Computed values

PBEsol on HSE06 geometries gives the Ag_{Ti} defect in tetragonal SrTiO3 (charge -2, spin 1/2, about Ci symmetry, nucleus: Sr with 12 O at 2.54 to 3.13 Å, 3.41 Å from the atom with the most spin, mean of 4 alike) (remark: some of the distortion may be the host's own) a quadrupole coupling eQVzz/h of ⁸⁷Sr of -17.3 MHz and a net spin on the atom (in its Voronoi cell) of -0.001 electrons.
r2SCAN on r2SCAN+rVV10 geometries gives a free-standing (111) film of 6 cation layers cut from polar orthorhombic (Pca21) HfO2 (polar axis c, with 1 × (OH⁻ added on the positive face and H⁺ added on the negative face), doped with 2 Al for Hf and 1 O vacancy per 45 Å² cell, dopants in the outermost cation layer at the polarization's negative face) (remark: not checked against measurements; includes a lasting rearrangement of the host; sensitive to the arrangement of H) a change on doping in the vacuum-level step (polarization's positive face minus polarization's negative face) of -0.95 eV.
r2SCAN+rVV10 gives the band of the O-H stretch of OH bonded to Si (one mode per cell) at the reacting site after the step H2O(g) → OH* + H* (at the two atoms of one dimer (bare Si and bare Ge)) on adsorbate-free Si(001)-(2x1) (cell area 2.4 nm²) (remark: the product may have lower forms) a harmonic wavenumber of 3795 cm-1, an anharmonic wavenumber (Morse estimate) of 3605 cm-1 and a harmonic wavenumber with D in place of H of 2763 cm-1.
ωB97M-V/C-PCM//B3LYP-D4 gives aqueous-phase Si–N bond scission by F⁻/NH4⁺ in the SiN_x model cluster Si(NHSiH3)2(NH2)-NH2 (associative route in 1 M pre-associated etchant with 3 extra explicit solvent waters, an alternative to the lowest-lying route located) (remark: this method missed its lab check; ωB97M-V's Si-N barriers are far below those from measured etch rates) a Gibbs energy barrier at 25 °C (largest rise from the reactants or any minimum reached first) of 54.6 kJ/mol.
RPBE predicts that diffusion of the pair of substitutional W and a vacancy on Ti sites along the (011) twin boundary in C54 TiSi2 (a < b < c) (remark: not checked against measurements) has a segregation energy from the same defect in bulk TiSi2 (negative if bound) of -0.31 eV.
r2SCAN+rVV10 gives the band of the O-H stretch of weakly hydrogen-bonded OH bonded to Si (the lower in wavenumber of 2 such; one mode per cell) at the reacting site before the step O-H* + RuCp2 → O-Ru(C5H5)* + CpH on (101) surface of α-cristobalite SiO2 with 4.9 Q³ silanols/nm² (cell area 1.6 nm²) (remark: such values missed their lab check in r2SCAN+rVV10) a harmonic wavenumber of 3697 cm-1 and a harmonic wavenumber with D in place of H of 2693 cm-1.
ωB97X-D3(BJ) gives the reactant complex of the gas-phase protolysis Ti(N(CH3)2)2Cl2 + HCOOH → Ti(N(CH3)2)2(HCOO)Cl + HCl (singlet) an entropy at 298 K and 1 bar relative to the separated reactants of -171.1 J/(mol K) and a total Hirshfeld charge on the first reactant's atoms of -0.09 e.
r²SCAN gives a Zn atom (bonded to 4 O; 2.37 Å from the defect) at interstitial H (charge -1; as a hydroxyl; nearest metals Zn at 2.4 Å, Zn at 2.5 Å, Ga at 2.9 Å, Ga at 3.2 Å and In at 3.3 Å) in amorphous In-Ga-Zn oxide (In:Ga:Zn = 3:1:2) (remark: not checked against measurements; a learned potential made the glass; it may ionize in a larger cell; metals trap two of the electrons, and in HSE06 such forms are almost never as stable as charge +1; includes a lasting rearrangement of the glass; without the cell's charged background, about 0.2 eV higher per unit of positive charge; with the core hole its sign may differ) an initial-state Zn 1s binding-energy shift (relative to its element's mean in the defect-free film) of 0.13 eV and an initial-state Zn 1s binding-energy shift (relative to the same atom without the defect) of -0.12 eV.
HSE06 on r2SCAN geometries predicts that a Zn atom (bonded to 4 O; 4.00 Å from the defect) at an O vacancy holding one H (charge +1; as H on metal; the missing O was bonded to 3 In and 1 Zn; nearest metals Zn at 1.9 Å, In at 2.1 Å, In at 2.2 Å, In at 2.8 Å and Zn at 3.0 Å) in a-InGaZnO (In:Ga:Zn = 5:1:3) (remark: such values missed their lab check; a learned potential made the glass) has a quadrupole coupling C_Q of ⁶⁷Zn of 32.8 MHz.
r2SCAN-D4//ωB97X-D3(BJ) predicts that the gas-phase dissociative ionization e⁻ + Ti(NH2)3(NMe2) → Ti(NH2)3 + NMe2⁺ (rearranged) + 2 e⁻ (remark: not checked against measurements) has a thermochemical threshold energy at 0 K of 9.18 eV.
r²SCAN gives bulk AlP (F-43m) in which Si substitutes for 6.25% of the Al (N_Si = 1.5×10²¹ cm⁻³) (without spin-orbit coupling, periodic arrangement of neutral dopant atoms, undoped bulk r2SCAN cell dimensions) (remark: not checked against measurements) a Fermi level above the conduction band edge of 0.467 eV.
PBEsol ΔSCF on r2SCAN+rVV10 geometries gives a C atom (in C5H12CuSi; bonded to 2 H, C and Cu) of the adsorbed product of the step O-H* + Cu(hfac)(vtms) → O-Cu(vtms)* + Hhfac (vtms = vinyltrimethylsilane) on hydroxylated monoclinic HfO2(-111), with 2.3 terminal OH and 2.3 bridging OH per nm² (coverage 0.76 per nm²) (remark: not checked against measurements; the product may have lower forms) a core-level C 1s binding-energy shift (relative to C bonded to 2 H, C and Cu in gaseous Cu(hfac)(vtms)) of -0.84 eV.
r²SCAN predicts that a Ga atom (bonded to 5 O; 2.67 Å from the defect) at interstitial H (charge -1; as a hydroxyl; nearest metals Zn at 2.6 Å, Ga at 2.7 Å, In at 2.7 Å, In at 2.7 Å and Zn at 3.1 Å) in a-InGaZnO (In:Ga:Zn = 2:1:1) (remark: not checked against measurements; a learned potential made the glass; it may ionize in a larger cell; metals trap two of the electrons, and in HSE06 such forms are almost never as stable as charge +1; without the cell's charged background, about 0.2 eV higher per unit of positive charge; with the core hole its sign may differ) has an initial-state Ga 1s binding-energy shift (relative to its element's mean in the defect-free film) of 0.26 eV and an initial-state Ga 1s binding-energy shift (relative to the same atom without the defect) of 0.16 eV.
DD-RSH-CAM predicts that interstitial K in MgZnSe2 (space group P-4m2) (an ordered alloy) (remark: this charge state isn't settled) has a distance from the K atom to its nearest neighbour, Se (charge -1) of 2.87 Å.
TASK predicts that a vacancy on the C site near the Al2O3-on-4H-SiC(0001) interface (4H-SiC(0001)/Al2O3, Si face, interface 1, 4.0 Å inside the SiC, site coordination 4 Si) (remark: one site in one model; the same calculation in HSE06 missed its lab check) has a transition level above valence band of 4H-SiC (+2/+1) of 1.26 eV, a transition level above valence band of 4H-SiC (+1/0) of 1.31 eV, a transition level above valence band of 4H-SiC (0/-1) of 2.56 eV and a transition level above valence band of 4H-SiC (-1/-2) of 2.41 eV.
rev-vdW-DF2 predicts that adsorbed Al(C2H5)(acac) on NiAl(100) with Al termination (acac: acetylacetonate) (remark: this method missed its lab check) has a formation energy (against Al(s), CH4(g), H2O(g) and H2(g)) of 1.85 eV.
HSE06 ΔSCF on r2SCAN+rVV10 geometries predicts that a C atom (bonded to H and 2 C; one of 2 alike) of intact adsorbed MgCp2 on unpassivated germanium (100) in the p(2×2) tilted-dimer structure (coverage 0.78 × 10¹⁴ cm⁻²) (remark: its lab check passed, but had no case like this; partly dissociated, with a bond stretched by over 18%; less sure, as electrons probably drifted into a level that the hole pulls down) has a core-level C 1s binding energy (from the vacuum level of the adsorbate-free surface, calibrated to one measured line) of 288.95 eV.
r²SCAN gives cubic RuSi (space group Pm-3m, no. 221) (biaxial tension, εxx = εyy, σzz = 0, z ⊥ (110)) (remark: run without spin, though a magnetic state lies lower at the highest stress; past the first instability in r2SCAN) a distance between the Ru-Ru neighbours that the load stretches most (at 6% biaxial strain) of 3.088 Å, a distance between the Ru-Ru neighbours that the load stretches most (at 8% biaxial strain) of 3.146 Å, a distance between the Ru-Ru neighbours that the load stretches most (at 10% biaxial strain) of 3.204 Å, a distance between the Ru-Ru neighbours that the load stretches most (at 12% biaxial strain) of 3.263 Å and a distance between the Ru-Ru neighbours that the load stretches most (at 14% biaxial strain) of 3.321 Å.
r2SCAN ΔSCF on r2SCAN+rVV10 geometries predicts that a Cl atom (bonded to Mo, and to 2 Zn of the surface) of intact adsorbed MoO2Cl2 on ZnO(10-10) (wurtzite), fluorinated, 11.9 F per square nanometre (coverage 0.75 × 10¹⁴ cm⁻²) (remark: its lab check passed, but had no case like this; the surface is metastable, as it has a lower form; partly dissociated, with a bond stretched by over 18%; at best metastable, as a reacted form is lower; a bond of the surface opens) has a core-level Cl 2p3/2 binding energy (from the vacuum level of the adsorbate-free surface, calibrated to one measured line) of 205.15 eV.
r2SCAN with HSE06 band edges predicts that the Ca_{In} defect in cubic In2O3 (Wyckoff position 24d, coordinated by 6 O at an average distance of 2.19 Å) (remark: the host's gap may be too narrow; the carriers probably lie mostly on the host's atoms; this method missed its lab check) has a transition level above valence band (+1/-1) of 0.91 eV and a transition level below conduction band (+1/-1) of 1.70 eV.
RPBE//rev-vdW-DF2 predicts that Ir(CH2CHCH2)3* → Ir(CH2CHCH2)2(CH2CCH2)* + H* on Ir(211) already carrying 7.7 × 10¹⁴ CO/cm² (surface cell area 1.82 nm²) (remark: any barrier to entering the layer is left out) has an energy of the transition state relative to the gas-phase reactant of 2.76 eV.
ωB97X-D3(BJ) gives the gas-phase reaction SiBr2(OH)2 + H2O → SiBr(OH)3 + HBr an activation entropy at 298 K and 1 bar (from separated reactants, singlet path) of -171.1 J/(mol K) and a zero-point contribution to the activation enthalpy (from separated reactants, singlet path) of 8.6 kJ/mol.
PBEsol (partly with r2SCAN force constants) + T-matrix and Boltzmann transport gives the Mn_{Ga} defect in β-Ga2O3 (Ga octahedral site, q=+1, 3 unpaired spins, no phonon scattering by free carriers, 1E20 cm-3) (remark: the same calculation in r2SCAN missed its lab check on dopants that give free carriers; the defect's scattering is probably a little low; leaves out scattering by the defect's spin or reorientation) a mean phonon-defect scattering rate (1.5 THz) of 0.48 ns⁻¹, a mean phonon-defect scattering rate (2 THz) of 2.2 ns⁻¹, a mean phonon-defect scattering rate (3 THz) of 8.5 ns⁻¹, a mean phonon-defect scattering rate (4 THz) of 29 ns⁻¹ and a mean phonon-defect scattering rate (6 THz) of 43 ns⁻¹.
r2SCAN ΔSCF on r2SCAN+rVV10 geometries gives an O atom (bonded to C and Ru; O-C 1.27 Å, O-Ru 2.05 Å) of intact adsorbed Ru(acac)3 on clean Ru(0001) (coverage 0.63 × 10¹⁴ cm⁻²) (remark: its lab check passed, but had no case like this; partly dissociated, with a bond stretched by over 18%; a charge-transfer final state, so the main line may lie higher) a core-level O 1s binding energy (from the Fermi level, calibrated to one measured line) of 531.37 eV.
HISS gives interstitially incorporated H close to where an amorphous HfO2 film meets a single layer of WS2 (d = 4.3 Å from interface 1 into a-HfO2, first shell: 1 Hf / 1 O (charge +1), 2 Hf (charge -1)) (remark: one site in one model; one charge is only metastable; its depth differs with its charge; the same calculation in HSE06 missed its lab check) a transition level above valence band of monolayer WS2 (+1/-1) of 2.50 eV.
HISS gives the (Mg_{Ga} + Zn_{Ga}) complex in GaN (total magnetic moment 2 μB for q = 0 and 1 μB for q = -1) (remark: such values missed their lab check) a vertical emission energy if radiative (electron capture at charge 0) of 2.82 eV and a vertical photoionization energy (hole release from charge 0) of 1.23 eV.
HSE06 on r2SCAN+rVV10 geometries predicts that 2H-MoS2 (P63/mmc) with 6.25% of the S atoms replaced by Cl (2.3×10²¹ cm⁻³) (bulk layered crystal, periodic neutral dopants, undoped r2SCAN+rVV10 lattice, site symmetry 3m, no SOC) (remark: this method missed its lab check; another form is close in energy, and other methods may prefer it) has an optical effective mass (undoped host with as many electrons in rigid bands) of 0.759 m_e and a unscreened plasma energy (undoped host with as many electrons in rigid bands) of 2.05 eV.
r2SCAN+rVV10 gives the etch step Cl2(g) → 2 Cl (each on 1 Si) (Cl2 breaking its Cl-Cl bond) on unpassivated 4H-SiC(11-20) (1.07 nm² surface cell) (remark: the saddle may be that of another motion) a zero-point correction to the activation barrier (from the adsorbed state) of -0.01 eV and a zero-point correction to the transition-state energy (relative to the separated reactants) of 0.01 eV.
B3LYP-D4/C-PCM predicts that the intermediate in the aqueous cleavage of the Si-Sb bond of SiH2(OH)-SbH2 (a cluster model of antimony-doped silicon) by water (helped by H3PO4) (3 further explicit waters, etchant at 1 mol/L, direct path with no adduct; at this point: with the bond broken and a new group on the center) has a Si-Sb distance (bond to the leaving group) of 4.361 Å.
r2SCAN ΔSCF on r2SCAN+rVV10 geometries predicts that a B atom (bonded to 3 Cl, and to N of the surface) of intact adsorbed BCl3 on (10-10) face of beta-Si3N4 bearing 4.5 NH2 and 4.5 NH species per square nanometre (coverage 0.76 × 10¹⁴ cm⁻²) (remark: its lab check passed, but had no case like this) has a core-level B 1s binding energy (from the vacuum level of the adsorbate-free surface, calibrated to one measured line) of 197.09 eV.
B3LYP-D4/C-PCM with no outer waters gives [Cr(C5H7O2)(OH)(H2O)3]⁺(aq) (octahedral, quartet, ligand bound by 2 carbonyl O; ligand, in any protonation state: acetylacetonate) a highest harmonic wavenumber of 3813 cm-1.
HSE06 ΔSCF on r2SCAN geometries predicts that Ir on Ge's site in rutile GeO2 (space group P42/mnm) (charge -1, atom: Ge with 6 O at 1.84 to 1.93 Å, 2.9 Å from the defect) (remark: such values missed their lab check) has a core-level Ge 2p binding-energy shift (relative to the perfect crystal) of -0.62 eV.